| Formula | Symmetry | Case | Functional | Result |
|---|---|---|---|---|
| PtPdTe4 | P2/m | - | PBE+D3(BJ) | mean distance from Te to its 3 nearest neighbours 2.709 Å |
| Ge4S2TeSe | Pm | m/n superlattice, m = 2, n = 2 | rVV10 | mean distance from Te to its 3 nearest neighbours 2.799 Å; mean distance from Se to its 3 nearest neighbours 2.633 Å |